At the RPA+rSE@PBEsol//r²SCAN+rVV10 level, acetylacetone (enol) adsorbed on α-cristobalite SiO2(101) with 4.9 single silanols per nm² (adsorbed as the whole molecule, 0.61 per square nanometre) (remark: the same calculation in CCSD(T)-corrected RPA+rSE missed its lab check) shows an adsorption energy E_ads (negative = exothermic) of -0.96 eV.
According to ωB97M-V//r²SCAN+rVV10, MeOH adsorbed on hydroxylated bixbyite Y2O3(111), with 3.1 bridging OH per nm² (adsorbed as the whole molecule, 0.52 per square nanometre) (remark: not checked against measurements; a bond of the surface opens) has an adsorption energy E_ads (negative = exothermic) of -1.08 eV.
At the r²SCAN+rVV10 level, RuCp2 adsorbed on bare monoclinic ZrO2(-111) (adsorbed as the whole molecule, 0.75 per square nanometre) (remark: not checked against measurements) shows an adsorption energy E_ads (negative = exothermic) of -0.92 eV.
According to r²SCAN+rVV10, hydroxylated monoclinic HfO₂(1̄11) with 2.3 terminal OH, 2.3 bridging OH and 2.3 H₂O per nm², with W(CO)₆ adsorbed (adsorbed as the whole molecule, 0.76 per square nanometre) (remark: not checked against measurements) has an adsorption energy E_ads (negative = exothermic) of -0.68 eV.
At the RPBE-D3//r²SCAN+rVV10 level, Pt(MeCp)Me3 adsorbed on fluorinated β-Ga2O3(010), with 2.9 terminal F and 8.7 bridging F per nm² (coverage 0.73 per nm², intact) (remark: not checked against measurements; the surface is metastable, as it has a lower form; a bond of the surface opens) shows an adsorption energy E_ads (negative = exothermic) of -1.14 eV.
According to vdW-DF2, trimethylindium (TMI) on pristine TiN(100) (adsorbed as the whole molecule, 0.86 per square nanometre) (remark: the same calculation in r2SCAN+rVV10 missed its lab check) has an adsorption energy E_ads (negative = exothermic) of -0.84 eV.
At the r²SCAN+rVV10 level, Ta(NtBu)(NEt2)3 adsorbed on Si(111), with one H on each top Si atom (adsorbed as the whole molecule, 0.65 per square nanometre) (remark: not checked against measurements) shows an adsorption energy E_ads (negative = exothermic) of -0.72 eV.
At the RPBE//rev-vdW-DF2 level, Mo(PhEt)2 adsorbed on Mo(321) (PhEt: ethylbenzene) (remark: the same calculation in rev-vdW-DF2 missed its lab check) shows an E_ads (negative if bound) of -2.89 eV and an energy of formation from Mo(s), CH₄(g) and H₂(g) of 15.92 eV.
At the ωB97M-V//r²SCAN+rVV10 level, GaCl3 adsorbed on bare wurtzite ZnO(10-10) (coverage 0.75 per nm², intact) (remark: not checked against measurements; counts from the monomer, though the vapour can be largely dimers) shows an adsorption energy E_ads (negative = exothermic) of -3.14 eV.
According to RPBE-D3//r²SCAN+rVV10, fluorinated α-Al₂O₃(0001) (15.3 bridging F/nm²) with adsorbed H₂O₂ (adsorbed as the whole molecule, 0.73 per square nanometre) (remark: not checked against measurements) has an adsorption energy E_ads (negative = exothermic) of -0.17 eV.
According to RPA@PBEsol//r²SCAN+rVV10, Et2Zn on a clean Cu(111) surface (adsorbed as the whole molecule, 0.67 per square nanometre) (remark: not checked against measurements; at best metastable, as a reacted form is lower in r2SCAN+rVV10) has an adsorption energy E_ads (negative = exothermic) of -0.48 eV.
According to rev-vdW-DF2//r²SCAN+rVV10, H₂O adsorbed on the chlorine-terminated Si₀.₅Ge₀.₅(100) surface with a (2×1) dimer reconstruction and a single Cl on each dimer atom (adsorbed as the whole molecule, 0.82 per square nanometre) (remark: not checked against measurements; one random arrangement of the alloy) has an adsorption energy E_ads (negative = exothermic) of -0.45 eV.
At the r²SCAN+rVV10//rev-vdW-DF2 level, SiF₄ on Si-terminated tetragonal MoSi₂(112) (remark: the same calculation in rev-vdW-DF2 missed its lab check) shows an E_ads (negative if bound) of -0.26 eV and a formation energy referenced to gas-phase HF, SiH₄ and H₂ of -5.80 eV.
According to r²SCAN+rVV10 in VASP, atomic fluorine on hydrogen-terminated germanium (100) (2×1) with one hydrogen per dimer atom (θ = 0.78 nm⁻²) (remark: not checked against measurements; a bond of the surface opens) has an adsorption energy E_ads (negative = exothermic) of -3.15 eV and an adsorption energy E_ads, with ½ E(F₂) as the adsorbate reference of -2.31 eV.
According to RPBE//rev-vdW-DF2, SiH₃F(ads) on NiSi₂(111) with Si termination (remark: the same calculation in rev-vdW-DF2 missed its lab check) has an E_ads (negative if bound) of 0.10 eV and a formation energy referenced to gas-phase HF, SiH₄ and H₂ of -0.88 eV.
At the RPBE//rev-vdW-DF2 level, Ta(CH₃O)₅(ads) on Al₃Ta(110) with Al termination (remark: the same calculation in rev-vdW-DF2 missed its lab check; some starts fell apart, so it may be short-lived) shows an E_ads (negative if bound) of -1.38 eV and a formation energy relative to Ta(s), CH₄(g), H₂O(g) and H₂(g) of 1.88 eV.
At the RPBE//rev-vdW-DF2 level, SiF3I adsorbed on Co/Si-terminated CoSi(100) (remark: the same calculation in rev-vdW-DF2 missed its lab check) shows an E_ads (negative if bound) of -0.04 eV and a formation energy referenced to gas-phase HF, SiH₄, HI and H₂ of -4.02 eV.
According to rev-vdW-DF2, CH₂NH on Ni/Si-terminated NiSi(111) (remark: this method missed its lab check) has an E_ads (negative if bound) of -2.44 eV and a formation energy referenced to gas-phase CH₄, NH₃ and H₂ of -0.04 eV.
At the RPBE//rev-vdW-DF2 level, adsorbed atomic F on Si-terminated Mo₃Si(110) (remark: the same calculation in rev-vdW-DF2 missed its lab check) shows an E_ads (negative if bound) of -4.70 eV and a formation energy (reference species: HF(g), H₂(g)) of -1.01 eV.
At the rev-vdW-DF2 level, BF₃ adsorbed on Ru(0001) bearing a monolayer H overlayer in fcc hollows (adsorbed as the whole molecule, 0.99 per square nanometre) (remark: not checked against measurements) shows an adsorption energy E_ads (negative = exothermic) of -0.18 eV.
At the RPBE-D3//r²SCAN+rVV10 level, MeSO3H adsorbed on bare monoclinic WO3(001) (adsorbed as the whole molecule, 0.92 per square nanometre) (remark: not checked against measurements) shows an adsorption energy E_ads (negative = exothermic) of -0.85 eV.
At the RPBE-D3//r²SCAN+rVV10 level, atomic Cl adsorbed on a free monolayer of WS2 (coverage 0.72 per nm²) (remark: not checked against measurements) shows an adsorption energy E_ads (negative = exothermic) of -0.84 eV and an adsorption energy E_ads, with ½ E(Cl₂) as the adsorbate reference of 0.46 eV.
At the optB88-vdW//rev-vdW-DF2 level, (CH₃)₂NNH₂ on Rh(111) with 6.0 preadsorbed N atoms per nm² (slab cell with a surface area of 1.01 nm²) (remark: the same calculation in rev-vdW-DF2 missed its lab check on clean surfaces; the layer has a lower arrangement that the search missed) shows an E_ads (negative if bound) of -1.82 eV and a shift in adsorption energy vs. the clean surface (positive if weaker) of -0.09 eV.
According to rev-vdW-DF2//r²SCAN+rVV10, HfCp2Me2 adsorbed on amorphous Si2N2O with 1.7 NH2, 3.4 OH and 3.4 NH per nm² (adsorbed as the whole molecule, 0.85 per square nanometre) (remark: not checked against measurements; one small patch, and a learned potential made the glass; the surface is metastable, as it has a lower form) has an adsorption energy E_ads (negative = exothermic) of -0.81 eV.
According to optB88-vdW//rev-vdW-DF2, NH₃* on the Mo/N-terminated β-Mo₂N(001) surface (remark: the same calculation in rev-vdW-DF2 missed its lab check; the program warned about an electronic state) has an E_ads (negative if bound) of -1.30 eV.
According to vdW-DF2, Pd(111) with adsorbed ZrCl₄ and no other surface species or termination layer (adsorbed as the whole molecule, 0.95 per square nanometre) (remark: the same calculation in r2SCAN+rVV10 missed its lab check) has an adsorption energy E_ads (negative = exothermic) of -0.96 eV.
According to optB88-vdW//rev-vdW-DF2, SiCl3F adsorbed on Si-terminated PtSi(011) (axes b < a < c) (remark: the same calculation in rev-vdW-DF2 missed its lab check) has an E_ads (negative if bound) of -0.49 eV and a formation energy referenced to gas-phase HF, SiH₄, HCl and H₂ of -4.26 eV.
At the ωB97M-V//r²SCAN+rVV10 level, HBr adsorbed on fluorinated rutile TiO2(110), with 5.2 terminal F and 5.2 bridging F per nm² (coverage 0.87 per nm², intact) (remark: not checked against measurements; depends on the slab's thickness; the surface is metastable, as it has a lower form) shows an adsorption energy E_ads (negative = exothermic) of -0.21 eV.
At the rev-vdW-DF2 level, cyclo[CH2CH2CH2CH2CH2] adsorbed on Si-terminated TiSi(210) (axes b < c < a) (remark: this method missed its lab check) shows an E_ads (negative if bound) of -0.54 eV and a formation energy (reference species: CH₄(g), H₂(g)) of 2.91 eV.
At the optB88-vdW//rev-vdW-DF2 level, CH₄(ads) on RuAl(100) with Al termination (remark: the same calculation in rev-vdW-DF2 missed its lab check) shows an E_ads (negative if bound) of -0.15 eV.
According to HSE06-D3//r²SCAN+rVV10, H₂O on β-Si₃N₄(101̄0) with surface coverages of 4.5 NH₂/nm² and 4.5 NH/nm² (adsorbed as the whole molecule, 0.76 per square nanometre) (remark: not checked against measurements) has an adsorption energy E_ads (negative = exothermic) of -0.59 eV.
According to RPA+rSE@PBEsol//r²SCAN+rVV10, H2S adsorbed on bare hexagonal La2O3(0001) (coverage 0.83 per nm², intact) (remark: not checked against measurements; at best metastable, as a reacted form is lower in r2SCAN+rVV10) has an adsorption energy E_ads (negative = exothermic) of -0.39 eV.